r2SCAN predicts that NdMg2Cd in Fm-3m has a shear modulus G of 29.8 GPa and a Young's modulus (Y) of 74 GPa. r2SCAN+rVV10 gives YAcF6 in Pmn2_1 a shear modulus G of 44 GPa and a Young's modulus (Y) of 114 GPa.